Calculated properties

hydroxylated anatase TiO$_2$ (001) facet with 4.7 singly coordinated OH groups per nm², surface Ti atom (bonded to 5 O, and to O of the adsorbate; 1.6 Å below the adsorbate-free surface's top heavy atom) beside intact adsorbed acetylacetone (enol), at a coverage of 0.78/nm² / HSE06 ΔSCF on r²SCAN+rVV10 geometries (remark: the real surface's full reconstruction is left out; its calibration, in a metal, may not carry over; less sure, as electrons probably drifted into a level that the hole pulls down; less sure for a transition metal in a compound) / Ti 2p3/2 core-level binding energy (CLBE, from the surface's pre-adsorption vacuum level, aligned to one measured peak) 463.84 eV
(111) surface of TiN with a full NH overlayer where the next nitrogen layer would lie, surface Ti atom (bonded to 3 N, and to 2 Cl of the adsorbate; 1.0 Å above the adsorbate-free surface's top heavy atom) beside reacted Cl2 (split into 2 × Cl (on Ti)), at a coverage of 1.08/nm² / PBEsol ΔSCF on r²SCAN+rVV10 geometries (remark: its lab check passed, but had no case like this; an idealized termination; its calibration, in a metal, may not carry over; other products may be lower) / Ti 2p3/2 core-level binding energy relative to E$_F$ (calibrated against one experimental peak) 455.67 eV